{"compound": "Ca2Si5N8", "space_group": "Cc", "method": "PBEsol, at the excited state's structure", "Ce³⁺ 5d-to-CB energy separation ΔE [eV]": 0.92}
{"compound": "CaSiN2", "space_group": "P212121", "method": "PBEsol, at the excited state's structure", "Ce³⁺ 5d-to-CB energy separation ΔE [eV]": 0.86}
{"compound": "Ca3Al2Si3O12 garnet", "method": "r²SCAN+U, at the excited state's structure", "Ce³⁺ 5d-to-CB energy separation ΔE [eV]": 1.66}
{"compound": "Gd7LuSi6O24", "space_group": "R3", "method": "r²SCAN+U, at the excited state's structure", "Ce³⁺ 5d-to-CB energy separation ΔE [eV]": 0.73}